Computed values

ordered HgSn0.5Si0.5As2(100) surface in I-4, 9.0 Å thick
functional: GGA-PBEsol
computed VBM–CBM gap: 0.57 eV

IrB, (11-20) film, about 14 Å thick, with Ni for the outermost Ir
functional: HISS
computed VBM–CBM gap: 0.00 eV